With GGA-PBEsol, we obtain for the (112̄0) surface of trigonal TaWN₂ in P3m1 (6.1 Å film) (remark: doubtful: it includes the strain energy of another functional's geometry) a surface energy γ of 1.55 J/m².
In the lab, Ag (Fm-3m) shows a mean surface energy of 1.13 J/m² (solid-vapor interface). With MS2, we obtain for the (0001) surface of hcp Ag (4.7 Å film) (remark: doubtful: it includes the strain energy of another functional's geometry) a surface energy γ of 1.02 J/m².
Calculations on the (112̄0) surface of rhombohedral LiNbO₃ in R3c (7.8 Å film) with DFT-LDA (remark: doubtful: it includes the strain energy of another functional's geometry) yield a surface energy γ of 1.54 J/m².
Calculations on the (010) surface of orthorhombic MoSi₂C₃ in Imm2 (14.4 Å film) with SevenNet-l3i5 (machine-learned potential) yield a surface energy γ of 1.72 J/m².
With r2SCAN meta-GGA, we obtain for the (112̄0) surface of hexagonal WSi₂ (10.0 Å film) (remark: doubtful: it includes the strain energy of another functional's geometry) a surface energy γ of 2.13 J/m².
With MACE-MPA-0 (machine-learned potential), we obtain for the (0001) surface of corundum-type In₂O₃ (9.7 Å film) a surface energy γ of 1.13 J/m².
Calculations on the (001) surface of B27 FeB (8.0 Å film) with GGA-PBE yield a surface energy γ of 2.74 J/m².
Calculations on the (010) surface of Pt2GeSi in Pmc21 (12.2 Å film) with DFT-LDA (remark: doubtful: it includes the strain energy of another functional's geometry) yield a surface energy γ of 2.19 J/m².
Calculations on the (100) surface of LaCu2Si2 in I4/mmm (6.2 Å film) with r2SCAN meta-GGA yield a surface energy γ of 1.56 J/m².
Calculations on the (112̄0) surface of trigonal GaAlN₂ in P3m1 (6.2 Å film) with DFT-LDA yield a surface energy γ of 2.32 J/m².
With GGA-PBE, we obtain for the (100) surface of orthorhombic CSi₂ in Imm2 (9.7 Å film) a surface energy γ of 1.47 J/m².
With GGA-PBE, we obtain for the (112̄0) surface of rhombohedral Sr₂N in R3̄m (7.6 Å film) (remark: doubtful: it includes the strain energy of another functional's geometry) a surface energy γ of 0.55 J/m².
With GGA-PBEsol, we obtain for the (001) surface of TiSiGe in P2/c (12.0 Å film) a surface energy γ of 1.91 J/m².
Calculations on the (110) surface of CsCl-type MgRh in Pm3̄m (11.0 Å film) with DFT-LDA (remark: doubtful: it includes the strain energy of another functional's geometry) yield a surface energy γ of 1.84 J/m².
Calculations on the (010) surface of Zn3SSeTe in Cm (4.1 Å film) with PBE+D3(BJ) (remark: doubtful: it includes the strain energy of another functional's geometry) yield a surface energy γ of 0.42 J/m².
With GGA-PBEsol, we obtain for the (110) surface of orthorhombic Ge₂N₂O in Cmc2₁ (9.8 Å film) a surface energy γ of 1.41 J/m².
When HfC (phase not stated) is measured, the mean surface energy is 2.13 J/m² (1723 K, multiphase equilibrium). With GGA-PBE, we obtain for the (110) surface of zinc-blende HfC (5.3 Å film) (remark: doubtful: it includes the strain energy of another functional's geometry) a surface energy γ of 2.02 J/m².
Calculations on the (11-20) surface of In4NP3 in R3m (8.1 Å film) with r2SCAN meta-GGA (remark: doubtful: it includes the strain energy of another functional's geometry) yield a surface energy γ of 0.57 J/m².
Calculations on the (001) surface of delta-HfN (9.0 Å film) with GGA-PBEsol yield a surface energy γ of 1.81 J/m².
Calculations on the (112̄0) surface of trigonal GaAlNAs in P3m1 (7.0 Å film) with GGA-PBEsol yield a surface energy γ of 0.11 J/m².
Calculations on the (110) surface of tetragonal Fe₂RhCo in P4/mmm (6.1 Å film) with GGA-PBEsol yield a surface energy γ of 2.41 J/m².
With GGA-PBE, we obtain for the (001) surface of pyrite-type PdSb₂ (9.8 Å film) a surface energy γ of 0.50 J/m².
With GGA-PBE, we obtain for the (010) surface of FeB-type YPt (9.0 Å film) (remark: doubtful: it includes the strain energy of another functional's geometry) a surface energy γ of 1.32 J/m².
With PET-OMAD-S (machine-learned potential), we obtain for the (100) surface of orthorhombic Pd₂GeSi in Pmn2₁ (7.0 Å film) a surface energy γ of 1.38 J/m².